Crystal & Space group & Method & L* & Redness (a*) & CIELAB b* (+ yellow, − blue) & CIELAB chroma \\
\hline
AuZn$_{2}$Ga & P2$_{1}$/m & r²SCAN & 87 & 0.00 & -2 & 2 \\
LaNiCu$_{2}$ & Cmcm & r²SCAN & 77 & 0.00 & 3 & 3 \\
AgAu$_{4}$ & I4/m & r²SCAN & 87 & 13 & 27 & 30 \\
TiNi$_{5}$Sb & P4/mmm & r²SCAN & 85 & 1 & 4 & 4 \\
HfCr$_{4}$Al & F-43m & r²SCAN & 78 & -1 & 1 & 1 \\
CoNi9Zn2 & P4/mmm & r²SCAN & 86 & 0.00 & 4 & 4 \\
Nb$_{4}$GaGe & P4/mcc & r²SCAN & 79 & 0.00 & 0.00 & 0.00 \\
BaSrCa4 & F-43m & r²SCAN & 88 & -3 & 4 & 4 \\
Ca$_{4}$Al$_{5}$ & P6$_{3}$/mmc & r²SCAN & 80 & 1 & 2 & 2 \\
PdAg$_{6}$Au$_{5}$ & C2/m & r²SCAN & 85 & 0.00 & 14 & 14 \\
Ag$_{2}$As$_{2}$Se$_{5}$ & C2/m & r2SCAN+rVV10 & 63 & 4 & 9 & 10 \\
V8C2N & C2/m & r²SCAN & 80 & 0.00 & 0.00 & 0.00 \\
BaPd2Sn2 & P21/m & r²SCAN & 83 & -3 & 22 & 22 \\
Zr$_{2}$Au & I4/mmm & r²SCAN & 80 & 4 & -3 & 5 \\
BaLa3Ag4 & P4/mmm & r²SCAN & 77 & -2 & 10 & 11 \\
YMgRhSi$_{2}$ & C2/m & r²SCAN & 75 & -2 & 1 & 2 \\
SrZnGa & C2/m & r²SCAN & 80 & -4 & 5 & 7 \\
Sr$_{2}$AgGa$_{3}$Ge$_{4}$ & P-4m2 & r²SCAN & 78 & 0.00 & -3 & 3 \\
Ba2IrPtGe & P4/nmm & r²SCAN & 66 & 1 & 0.00 & 1 \\
MgZr4 & I4/m & r²SCAN & 81 & 1 & 4 & 4 \\
Ti$_{3}$V$_{2}$Mo$_{3}$ & Immm & r²SCAN & 82 & -2 & 6 & 6 \\
LiMg$_{2}$Rh & Fm-3m & r²SCAN & 86 & -2 & 10 & 10 \\
BaMg$_{3}$Ag$_{2}$ & C2/m & r²SCAN & 88 & 3 & 2 & 4 \\
ZrIr$_{4}$Zn$_{2}$Ge & P4/mmm & r²SCAN & 75 & 4 & -5 & 6 \\